Ga7AlN5As3 [P1, No. 1], gallium-site cadmium (Cd_Ga) (site 7 of 7), 1 in 14
functional: DFT (PBEsol)
remark: doubtful
substitution energy: -0.2 eV

TiTaNbRh [F-43m, No. 216], tantalum-site molybdenum (Mo_Ta), 1 in 8
functional: SCAN+rVV10
remark: doubtful: it includes the strain energy of another functional's geometry
substitution energy: 0.3 eV

pyrite-type MgSe2 [Pa-3, No. 205], selenium-site iodine (I_Se), 1 in 16
functional: rSCAN
remark: doubtful: it includes the strain energy of another functional's geometry
substitution energy: 0.9 eV

LiBaBi [P63/mmc], Sb substituting for Bi, 1 in 8
functional: PET-OMAD-S (machine-learned potential)
substitution energy: -0.3 eV

CeIrAlH2 [P6_3/mmc, No. 194], hydrogen-site nitrogen (N_H), 1 in 12
functional: SevenNet-0 (machine-learned potential)
substitution energy: -0.6 eV

InSe [Pmmn], Pb substituting for In (6-fold site), 1 in 12
functional: HSE06 hybrid DFT
remark: doubtful: it includes the strain energy of another functional's geometry
substitution energy: 0.1 eV

Ca2Ru3CoB4 [P-4m2], Cu substituting for Ru (site 3 of 3), 1 in 12
functional: DFT (PBEsol)
substitution energy: 0.1 eV

Ga2Al2AsSb3 [Pm, No. 6], gallium-site lead (Pb_Ga) (site 4 of 4), 1 in 8
functional: r2SCAN meta-GGA
remark: doubtful
substitution energy: 1.3 eV

Ga3P2As [P3m1, No. 156], gallium-site aluminum (Al_Ga) (site 2 of 6), 1 in 24
functional: r2SCAN meta-GGA
substitution energy: -0.4 eV

Sr2ZrGeO6 [Fm-3m], Sn substituting for Ge, 1 in 4
functional: r2SCAN meta-GGA
remark: doubtful
substitution energy: 0.8 eV

ZrI2, Br substituting for I (site 1 of 2) in a sheet, 1 in 24
functional: DFT (PBEsol)
substitution energy: -0.5 eV

Heusler FeCo2Ga, cobalt-site antimony (Sb_Co), 1 in 16
functional: r2SCAN+rVV10
substitution energy: 2.8 eV